Calculated properties

formula & space group & system & theory & result & expt. \\
\hline
C$_{2}$Cu$_{3}$Ni$_{3}$ & R32 & - & PBEsol & calculated band-gap energy 0.00 eV & - \\
AuCoLa$_{2}$Mg & P4/mmm & - & MACE-MPA-0 (machine-learned potential) & mean atomic volume 26.5 Å3/atom & - \\
C$_{2}$CrN$_{2}$W$_{3}$ & P-6m2 & - & MACE-MPA-0 (machine-learned potential) & G$_{VRH}$ 176.4 GPa; Hill-averaged Young's modulus 464.7 GPa; elastic stiffness constant C$_{11}$ 650.9 GPa; elastic stiffness constant C$_{12}$ 312.3 GPa; elastic stiffness constant C$_{13}$ 291.0 GPa; elastic stiffness constant C$_{33}$ 730.6 GPa & - \\
AlAsGa$_{4}$P$_{4}$ & Imm2 & - & GFN1-xTB (tight binding) & mean atomic volume 22.5 Å3/atom & - \\
CH$_{8}$N$_{4}$O$_{4}$Te & P-1 & - & HSE06+D3(BJ) & calculated E$_{g}$^dir 4.577 eV; hole effective mass (harmonic mean over directions) 2.482 m0 & - \\
Cr3Si-type Nb$_{3}$Pt & - & - & r2SCAN & length of lattice vector a 5.171 Å; mass density 11.38 g cm⁻³; mean nearest-neighbour distance 2.662 Å; shortest Pt–neighbor distance in the first coordination shell 2.891 Å; longest Pt–neighbour distance in the first coordination sphere 2.891 Å & a = 5.153 Å, density = 11.5 g/cm³ \\
CoRh3Sb4P4 & P1 & on the lattice of CoRh3As4P4 & PBEsol & hole effective mass (harmonic mean over directions) 0.382 m0 & - \\
Pt$_{2}$Se$_{5}$Te$_{3}$Zr$_{2}$ & P3m1 & - & TASK & average DOS within approximately ±0.4 eV of the Fermi level 0.227 states/eV per atom & - \\